{"formula": "tetragonal Ca4BiTe2Br", "sg": "I4/mmm, No. 139", "xc": "HISS+SOC", "remark": "doubtful", "mean electron mass [electron masses]": 0.35}
{"formula": "tetragonal LiCuAg2Cl4", "sg": "I-42m, No. 121", "xc": "DFT-HSE06", "mean electron mass [electron masses]": 0.39}
{"formula": "SrAu2SiSe4", "sg": "I222", "xc": "WC", "mean electron mass [electron masses]": 0.25}
{"formula": "Ga3AlSb4", "sg": "Amm2", "xc": "DFT-PBEsol", "remark": "doubtful: the gap is so narrow that the bands may be inverted", "mean electron mass [electron masses]": 0.02}
{"formula": "trigonal TlCdAsBr6", "sg": "P312, No. 149", "xc": "DFT-PBEsol", "mean electron mass [electron masses]": 1.28}
{"formula": "cubic Cs2KMoCl6", "sg": "Fm-3m, No. 225", "xc": "optPBE-vdW", "remark": "doubtful", "mean electron mass [electron masses]": 2.22}
{"formula": "Ca3HfZr2N6", "sg": "C2/m", "xc": "DFT-PBEsol", "remark": "doubtful", "mean electron mass [electron masses]": 0.24}
{"formula": "Mo2SSe2Te", "sg": "Cm", "xc": "DFT (LDA)", "remark": "doubtful", "mean electron mass [electron masses]": 0.58}
{"formula": "rhombohedral BaSrTi2O6 (BST50)", "sg": "R3m, No. 160", "xc": "DFT-r2SCAN", "mean electron mass [electron masses]": 0.93}
{"formula": "tetragonal SrB2C2", "sg": "I4/mcm, No. 140", "xc": "GAM", "mean electron mass [electron masses]": 1.23}
{"formula": "rhombohedral Ir4Sb4Te3S", "sg": "R3, No. 146", "xc": "TASK", "mean electron mass [electron masses]": 0.45}
{"formula": "tetragonal Cs2KInBr4", "sg": "I4/mmm, No. 139", "xc": "r2SCAN-L", "mean electron mass [electron masses]": 0.61}
{"formula": "tetragonal ordered Mg0.5Zn0.5Se", "sg": "I-42d, No. 122", "xc": "DFT-PBEsol", "mean electron mass [electron masses]": 0.14}
{"formula": "rhombohedral RaGa2Br6", "sg": "R3, No. 146", "case": "two-dimensional structure, 1L nanosheet", "xc": "HSE06+D3(BJ)", "mean electron mass [electron masses]": 0.94}
{"formula": "orthorhombic InAl4As3Sb2", "sg": "Imm2, No. 44", "xc": "DFT-PBEsol", "mean electron mass [electron masses]": 0.09}
{"formula": "orthorhombic K2MgH3F", "sg": "Immm, No. 71", "xc": "DFT (LDA)", "mean electron mass [electron masses]": 0.50}
{"formula": "cubic Be6NiO8", "sg": "Fm-3m, No. 225", "xc": "DFT-HSE06", "mean electron mass [electron masses]": 0.84}
{"formula": "Y4N2Br5Cl", "sg": "Cm", "xc": "DFT-r2SCAN", "mean electron mass [electron masses]": 1.23}
{"formula": "monoclinic Ba4Hg2As3P", "sg": "Cm, No. 8", "xc": "DFT-r2SCAN", "mean electron mass [electron masses]": 0.15}
{"formula": "AlGeO3", "sg": "P-31m", "xc": "DFT-r2SCAN", "mean electron mass [electron masses]": 0.43}
{"formula": "monoclinic Cd4ZnHgS4Se2", "sg": "Cm, No. 8", "xc": "DFT (LDA)", "mean electron mass [electron masses]": 0.09}
{"formula": "monoclinic SrCaCr2O8", "sg": "C2/m, No. 12", "xc": "DFT-r2SCAN", "remark": "doubtful", "mean electron mass [electron masses]": 2.67}
{"formula": "Mg2SiO4", "sg": "Fd-3m", "xc": "mTASK", "mean electron mass [electron masses]": 0.41}
{"formula": "AgGaP2Se5S", "sg": "P1", "xc": "r2SCAN+D3(BJ)", "mean electron mass [electron masses]": 0.24}
{"formula": "orthorhombic ordered ZrS1.5Se0.5", "sg": "Pmn2_1, No. 31", "xc": "mBEEF", "mean electron mass [electron masses]": 0.77}
{"formula": "monoclinic Ba4Sr3MgSi4", "sg": "Pm, No. 6", "xc": "DFT-r2SCAN", "mean electron mass [electron masses]": 0.23}
{"formula": "orthorhombic CrAlSe3", "sg": "Cmc2_1, No. 36", "xc": "DFT-r2SCAN", "mean electron mass [electron masses]": 0.78}
{"formula": "rhombohedral CaYPS", "sg": "R3m, No. 160", "xc": "AM05", "remark": "doubtful", "mean electron mass [electron masses]": 0.29}
{"formula": "PbGeI4", "sg": "C2/m", "case": "sheet, 4 layers", "xc": "DFT-HSE06", "remark": "doubtful: the result may have an error that comes from the set-up or the analysis", "mean electron mass [electron masses]": 0.25}
{"formula": "Sr2CaIn2As4", "sg": "C2/m", "xc": "HISS", "mean electron mass [electron masses]": 0.27}
{"formula": "monoclinic Rb2In2Se3S", "sg": "Pm, No. 6", "xc": "AK13", "remark": "doubtful", "mean electron mass [electron masses]": 0.57}
{"formula": "tetragonal In4AlP3Sb2", "sg": "I-4m2, No. 119", "xc": "BEEF-vdW", "remark": "doubtful: the gap is so narrow that the bands may be inverted", "mean electron mass [electron masses]": 0.03}